Compound & Symmetry & Case & observed & Functional & Remark & Result \\
\hline
free-standing GeO$_{2}$(101) thin film (rutile, P42/mnm, 6 cation layers) & - & 2×1 slab model with a 46 Å² cross section, 2 NH$_{3}$ added to each of its two faces & - & LDA on r²SCAN+rVV10 geometries & not checked against measurements & surface formation energy (mean of both faces, relative to the crystal and free NH3 at 0 K) 0.4 J/m^2; 0 K formation energy E$_{f}$ relative to bulk rutile (P42/mnm) and NH$_{3}$(g) 104.7 meV per cation; energy of adsorption on the initially bare film, per NH$_{3}$ (negative when energetically favoured) -2.182 eV \\
unsupported 6-cation-layer ZrO$_{2}$ (100) slab cleaved from the centrosymmetric orthorhombic Pbcn phase & - & orientation given for a 5.0 × 5.6 × 5.2 Å bulk cell, each surface carrying 1 adsorbed HF per 29 Å² & - & r²SCAN+rVV10 & not checked against measurements; the Pbcn crystal isn't quite a minimum & surface formation energy (mean of both faces, relative to the crystal and free HF at 0 K) 0.7 J/m^2; E − E$_{ref}$ (ref.: bulk monoclinic P21/c with isolated HF at 0 K) 342.0 meV per cation \\
free-standing SnO$_{2}$(110) thin film (rutile, P42/mnm, 4 cation layers) & - & 2×1 surface supercell (43 Å²), each surface carrying 2 additional O as peroxo species & - & PBEsol on r²SCAN+rVV10 geometries & not checked against measurements & surface formation energy (mean of both faces, relative to the crystal and free O2 at 0 K) 1.6 J/m^2; 0 K formation energy E$_{f}$ relative to bulk rutile (P42/mnm) and O$_{2}$(g) 544.7 meV per cation; oxygen adsorption energy E$_{ads}$ per adatom in the peroxo configuration, with respect to the clean film and O$_{2}$ (exothermic if negative) 0.654 eV; absolute vacuum-level difference between the two surfaces 0.00 eV \\
tungsten disilicide & - & (5 4 $\bar{3}$) surface plane, C11b structure type, stepped surface vicinal to (110), no reconstruction & - & PBEsol & not checked against measurements & surface formation energy 2.7 J/m^2 \\
a free-standing (100) film of 5 cation layers cut from non-polar orthorhombic (Pbcn) HfO2 & - & indexed on a 4.9 × 5.7 × 5.2 Å cell, bare & - & one-shot HSE06 on r²SCAN+rVV10 orbitals and geometries & not checked against measurements; it may have no barrier to the lower form; only metastable & surface formation energy (mean of both faces) 1.9 J/m^2; energy with respect to the bulk monoclinic (P21/c) phase 788.1 meV per cation \\
freestanding Hf$_{0.5}$Zr$_{0.5}$O$_{2}$ membrane with (001) faces and 6 cation layers, derived from the tetragonal P42/nmc polymorph & - & indexed with a = 3.6 Å, b = 3.6 Å, c = 5.2 Å, Hf and Zr on alternating planes, each surface with 1 added O in peroxide form per 26 Å² & - & r²SCAN on r²SCAN+rVV10 geometries & not checked against measurements; it may have no barrier to the lower form; only metastable & surface formation energy (mean of both faces, relative to the crystal and free O2 at 0 K) 1.5 J/m^2; E − E$_{ref}$ (ref.: bulk monoclinic P21/c with isolated O$_{2}$ at 0 K) 504.4 meV per cation; absolute vacuum-level difference between the two surfaces 0.00 eV \\
cobalt (30$\bar{3}$4) & P6$_{3}$/mmc, No. 194 & unreconstructed stepped surface, (10$\bar{1}$1) terraces with closely spaced top two planes, edge termination second lowest in PBEsol energy, with 7-fold coordinated Co as its least coordinated atom & Co (phase not stated): mean surface energy = 2.282 J/m² (high temperature, printed temperature unit doubtful) & r²SCAN+rVV10 on rescaled PBEsol geometries & not checked against measurements; a single point with large forces left, so relaxing it would change the energy & surface formation energy 2.9 J/m^2 \\
(100) slab in vacuum with 6 cation layers cleaved from bulk α-PbO$_{2}$-type TiO$_{2}$ (space group Pbcn) & - & orientation given for a 4.5 × 5.5 × 4.9 Å bulk cell, each surface carrying 1 adsorbed H$_{2}$O per 27 Å² & - & one-shot HSE06 on r²SCAN+rVV10 orbitals and geometries & the same calculation in r2SCAN+rVV10 missed its lab check & surface formation energy (mean of both faces, relative to the crystal and free H2O at 0 K) 0.5 J/m^2; energy of adsorption on the initially bare film, per H$_{2}$O (negative when energetically favoured) -1.287 eV \\
titanium nitride (113) & Fm$\bar{3}$m, No. 225 & Ti-terminated (111) terraces with unreconstructed steps, PBEsol-preferred edge termination at μ halfway between the pure-element limits, least-coordinated atom N with 3 neighbours, N-rich by 1.3 atoms per period relative to bulk plus terraces & - & RPBE on rescaled PBEsol geometries & not checked against measurements & surface formation energy (chemical potentials midway between the pure elements' limits) 1.9 J/m^2 \\